Simulation summary

Crystal; Case; Method; Remark; Result
bare W(110) slab; "reaction [C4H9S]* + MoO2Br2 → Br* + [C4H9S]MoO2Br* at a full inhibitor layer of butanethiol (bound by BuSH → C4H9S* + ½ H2; 6.1 per nm²), less one molecule per cell,, cell footprint 1.48 nm², gas pressure set to 10 Pa"; transition-state theory on r2SCAN+rVV10; "not checked against measurements; from a constrained structure, not a true saddle; the adsorbed precursor is ionized, so this holds only at about one per cell; the reference layer relaxed to a lower form; the top may be a constrained point on the way into the layer; with estimated vibrations"; "Arrhenius Ea of the reaction from the adsorbed state at 400 °C 0.58 eV; lg(A/s⁻¹) for the forward reaction of the adsorbed reactant, T = 400 °C 12.2; decadic logarithm of the rate coefficient in s⁻¹ for reaction out of the adsorbed state at 400 °C 7.8"
clean TiN(100); "reaction Ru(tmm)(CO)3 → Ru(tmm)(CO)2* + CO* (Ru(tmm)(CO)3 = tricarbonyl(trimethylenemethane)ruthenium) at a full inhibitor layer of iodoethane (bound by EtI → C2H5* + I*; 1.7 per nm²), less one molecule per cell,, cell footprint 1.78 nm², gas pressure set to 10 Pa"; transition-state theory on r2SCAN+rVV10; "not checked against measurements; an unconfirmed saddle; its electronic state is in doubt; with estimated vibrations"; "Arrhenius Ea of the reaction from the adsorbed state at 250 °C 0.74 eV; lg(A/s⁻¹) for the forward reaction of the adsorbed reactant, T = 250 °C 13.1; decadic logarithm of the rate coefficient in s⁻¹ for reaction out of the adsorbed state at 250 °C 5.9; decadic logarithm of the reverse reaction rate constant, k in s⁻¹, at 250 °C -0.3; lg(rf / s⁻¹) per site, reverse reaction excluded, T = 250 °C 2.0"
amorphous SiO2 surface with an OH density of 4.1 nm⁻²; "reaction O-H* + MoCl5 → O-MoCl4* + HCl at a full inhibitor layer of (dimethylamino)dimethyl(3,3,3-trifluoropropyl)silane (bound by SiMe2(C2H4CF3)(NMe2) + H* → SiC5H10F3* + C2H7N; 2.1 per nm²), cell footprint 1.45 nm², gas pressure set to 10 Pa"; transition-state theory on optB88-vdW//r2SCAN+rVV10; "not checked against measurements; an unconfirmed saddle; one patch of a glass that a learned potential made; the slab has a lower form; with estimated vibrations"; "Arrhenius Ea of the reaction from the adsorbed state at 400 °C 1.11 eV; decadic logarithm of the rate coefficient in s⁻¹ for reaction out of the adsorbed state at 400 °C 3.9; decadic logarithm of the reverse reaction rate constant, k in s⁻¹, at 400 °C 11.1; log10 of the reaction probability at 400 °C -7.7"
amorphous HfO2 surface with an OH density of 6.7 nm⁻²; "reaction O-H* + HfCp(NMe2)3 → O-Hf(C5H5)(NMe2)2* + HNMe2 (HfCp(NMe2)3 = (cyclopentadienyl)tris(dimethylamido)hafnium) at a full inhibitor layer of 1-hexyne (bound by BuCCH + OH* → C6H9* + H2O; 5.0 per nm²), less one molecule per cell,, cell footprint 1.19 nm², gas pressure set to 10 Pa"; transition-state theory on ωB97M-V//r2SCAN+rVV10; "not checked against measurements; from a constrained structure, not a true saddle; one patch of a glass that a learned potential made; with estimated vibrations"; "Arrhenius Ea of the reaction from the adsorbed state at 250 °C 3.23 eV; decadic logarithm of the rate coefficient in s⁻¹ for reaction out of the adsorbed state at 250 °C -23.0; log10 of the reaction probability at 250 °C -33.0"
native cobalt oxide, modelled as wurtzite CoO(0001) with 5.7 bridging OH/nm²; "reaction O-H* + Ru(tmm)(CO)3 → O-Ru(CO)3(tmm·H)* (Ru(tmm)(CO)3 = tricarbonyl(trimethylenemethane)ruthenium) at a full inhibitor layer of butylphosphonic acid (bound by BuPO3H2 → PC4H10O3* + H*; 2.8 per nm²), less one molecule per cell,, cell footprint 1.40 nm², gas pressure set to 10 Pa"; transition-state theory on r2SCAN+rVV10; "not checked against measurements; the reference layer relaxed to a lower form; with estimated vibrations"; "Arrhenius Ea of the reaction from the adsorbed state at 250 °C 1.49 eV; lg(A/s⁻¹) for the forward reaction of the adsorbed reactant, T = 250 °C 12.9; decadic logarithm of the rate coefficient in s⁻¹ for reaction out of the adsorbed state at 250 °C -1.4; decadic logarithm of the reverse reaction rate constant, k in s⁻¹, at 250 °C 1.7; lg(rf / s⁻¹) per site, reverse reaction excluded, T = 250 °C -6.5"
Si(100)-(2×1) surface with one NH2 and one H per dimer and all NH2 groups aligned on one side of the row; reaction MoO2Cl2 → MoOCl2* + O*, cell footprint 1.18 nm², gas pressure set to 10 Pa; transition-state theory on rev-vdW-DF2//r2SCAN+rVV10; "this method missed its lab check on sticking probabilities; an approximate top, which may be no true saddle; its electronic state is in doubt; with estimated vibrations"; "Arrhenius Ea of the reaction from the adsorbed state at 250 °C 0.70 eV; decadic logarithm of the rate coefficient in s⁻¹ for reaction out of the adsorbed state at 250 °C 6.1; decadic logarithm of the reverse reaction rate constant, k in s⁻¹, at 250 °C -3.3; log10 of the reaction probability at 250 °C -3.6"
bare Ru(0001); "reaction C8H10N* + H2 → PhNMe2 + H* at a full inhibitor layer of N,N-dimethylaniline (bound by PhNMe2 → C8H10N* + ½ H2; 1.9 per nm²), 1.57 nm² cell, gas at 10 Pa"; transition-state theory on rev-vdW-DF2//r2SCAN+rVV10; "r2SCAN+rVV10 missed its lab check on layers' densities and losses; a lower path may exist; the saddle may be that of another motion"; "Arrhenius Ea of the reaction from the adsorbed state at 250 °C 0.52 eV; decadic logarithm of the rate coefficient in s⁻¹ for reaction out of the adsorbed state at 250 °C 7.0; decadic logarithm of the reverse reaction rate constant, k in s⁻¹, at 250 °C 3.9; log10 of the reaction probability at 250 °C -10.5"
bare Cu(111) slab; "reaction Mo(PhEt)2 → C16H19Mo* + H* (by C-H scission; Mo(PhEt)2 = bis(ethylbenzene)molybdenum), cell footprint 1.48 nm², gas pressure set to 10 Pa"; transition-state theory on optB88-vdW//r2SCAN+rVV10; "r2SCAN+rVV10 missed its lab check on sticking probabilities; crowded by its periodic images; the adsorbed molecule is an ion; the path was followed in a higher electronic state; the saddle may be that of another motion; with estimated vibrations"; "Arrhenius Ea of the reaction from the adsorbed state at 250 °C 1.55 eV; decadic logarithm of the rate coefficient in s⁻¹ for reaction out of the adsorbed state at 250 °C -1.7"
amorphous Al2O3 surface with an OH density of 7.2 nm⁻²; "reaction [C6H5N]H* + MoO2(acac)2 → [C6H5N]MoO2(acac)* + Hacac (MoO2(acac)2 = bis(acetylacetonato)dioxomolybdenum) at a full inhibitor layer of aniline (bound by aniline + OH* → C6H6N* + H2O; 4.5 per nm²), cell footprint 1.11 nm², gas pressure set to 10 Pa"; transition-state theory on r2SCAN+rVV10; "not checked against measurements; crowded by its periodic images; from a constrained structure, not a true saddle; one patch of a glass that a learned potential made; the slab has a lower form; with estimated vibrations"; "Arrhenius Ea of the reaction from the adsorbed state at 250 °C 4.66 eV; lg(A/s⁻¹) for the forward reaction of the adsorbed reactant, T = 250 °C 10.2; decadic logarithm of the rate coefficient in s⁻¹ for reaction out of the adsorbed state at 250 °C -34.7"
amorphous Ta2O5 surface with an OH density of 4.7 nm⁻²; "reaction O-H* + MoCl5 → O-MoCl4* + HCl at a full inhibitor layer of trimethoxy(propyl)silane (bound by Si(nPr)(OMe)3 + H* → SiC5H13O2* + CH4O; 1.6 per nm²), cell footprint 1.27 nm², gas pressure set to 10 Pa"; transition-state theory on rev-vdW-DF2//r2SCAN+rVV10; "not checked against measurements; one patch of a glass that a learned potential made; the slab has a lower form; with estimated vibrations"; "Arrhenius Ea of the reaction from the adsorbed state at 400 °C 1.23 eV; decadic logarithm of the rate coefficient in s⁻¹ for reaction out of the adsorbed state at 400 °C 4.0; log10 of the reaction probability at 400 °C -6.3"
a-Si3N4 with an areal density of 4.3 per nm² for NH2 and 4.3 per nm² for NH; "reaction N-H* + Hf(NMe2)4 → N-Hf(NMe2)3* + HNMe2 (Hf(NMe2)4 = tetrakis(dimethylamido)hafnium) at a full inhibitor layer of (3-aminopropyl)triethoxysilane (bound by APTES → SiC9H22NO3* + H*; 1.7 per nm²), less one molecule per cell,, cell footprint 1.16 nm², gas pressure set to 10 Pa"; transition-state theory on HSE06-D3(BJ)//r2SCAN+rVV10; "not checked against measurements; its edge-sharing tetrahedra may be unusually reactive; one patch of a glass that a learned potential made; the slab has a lower form; with estimated vibrations"; "Arrhenius Ea of the reaction from the adsorbed state at 250 °C 0.27 eV; decadic logarithm of the rate coefficient in s⁻¹ for reaction out of the adsorbed state at 250 °C 10.5; decadic logarithm of the reverse reaction rate constant, k in s⁻¹, at 250 °C 10.4; log10 of the reaction probability at 250 °C -5.4"
W native oxide, modeled as a-WO3 with 4.1 OH/nm²; reaction Mo(PhEt)2 → Mo(PhEt)* + PhEt (Mo(PhEt)2 = bis(ethylbenzene)molybdenum), cell footprint 1.46 nm², gas pressure set to 10 Pa; transition-state theory on optB88-vdW//r2SCAN+rVV10; "r2SCAN+rVV10 missed its lab check on sticking probabilities; a lower path may exist; an electron probably moves on adsorption; an upper limit; from a constrained structure, not a true saddle; its electronic state is in doubt; one patch of a glass that a learned potential made; the adsorbed molecule is an ion; with estimated vibrations"; "Arrhenius Ea of the reaction from the adsorbed state at 250 °C 0.95 eV; decadic logarithm of the rate coefficient in s⁻¹ for reaction out of the adsorbed state at 250 °C 1.9"